Computed values

Ga₂Ru₄MnGe₆ in I4₁22
functional: DFT (r2SCAN)
bulk modulus B: 154 GPa

HfSr₄Sb₄ in P-43n, temperature: 300
functional: r2SCAN+rVV10
phonon thermal conductivity along the c axis at 300 K from r2SCAN Boltzmann transport calculations: 1.13 W/m·K